Simulation summary

FeBSe3 (C2/m) / r²SCAN+rVV10 / energy relative to competing phases 62 meV per atom
trigonal Hf5Fe2Cu (No. 156) / r2SCAN / energy relative to competing phases 53 meV per atom
monoclinic BiCr2O5 (No. 14) / r2SCAN (remark: with spin-orbit coupling) / energy relative to competing phases 32 meV per atom
monoclinic Mo3Al4B2 (No. 12) / r2SCAN / energy relative to competing phases 197 meV per atom / cohesive energy 5.10 eV/atom / density of states at the Fermi energy 0.52 per eV per atom
SrNb2O5 (P2/m) / r2SCAN / energy relative to competing phases 22 meV per atom / cohesive energy 6.61 eV/atom / density of states at the Fermi energy 0.20 per eV per atom
tetragonal Y2ScNi2Bi5 (No. 115) / r²SCAN+rVV10 / energy relative to competing phases 25 meV per atom / density of states at the Fermi energy 0.36 per eV per atom
LaNb3Ga2B4 (P2/c) / r2SCAN / energy relative to competing phases 49 meV per atom / cohesive energy 6.15 eV/atom / density of states at the Fermi energy 0.35 per eV per atom
Hg2Ru2O7 pyrochlore / r²SCAN+rVV10 / energy relative to competing phases -65 meV per atom
tetragonal ThTi6N2 (No. 113) / r2SCAN / energy relative to competing phases 18 meV per atom / density of states at the Fermi energy 0.42 per eV per atom
triclinic Ag4RuO5 (No. 2) / r2SCAN / energy relative to competing phases 13 meV per atom
trigonal Ru2CuSn (No. 143) / r2SCAN / energy relative to competing phases 85 meV per atom / cohesive energy 4.92 eV/atom
monoclinic SrCuS2O6 (No. 4) / r2SCAN / energy relative to competing phases 46 meV per atom
triclinic Au5SbS4 (No. 2) / r²SCAN+rVV10 / energy relative to competing phases 45 meV per atom / cohesive energy 3.50 eV/atom
orthorhombic LiCa2Mn2P3 (No. 63) / r2SCAN / energy relative to competing phases 68 meV per atom
MgTiNb2 (Pm) / r2SCAN / energy relative to competing phases 22 meV per atom / density of states at the Fermi energy 1.02 per eV per atom
trigonal SnMo3SiN5 (No. 147) / r²SCAN+rVV10 / energy relative to competing phases 39 meV per atom / cohesive energy 5.76 eV/atom / density of states at the Fermi energy 0.09 per eV per atom